Simulation summary

Crystal	Space group	System	Method	Result
trigonal Al<sub>5</sub>GaP<sub>6</sub>	P31m	-0.8% biaxial strain in the (0001) plane	HSE06	theoretical energy band gap 2.44 eV
hexagonal Ta<sub>2</sub>VN<sub>3</sub>	P-6	-	vdW-DF2	V/N 11.6 A^3/atom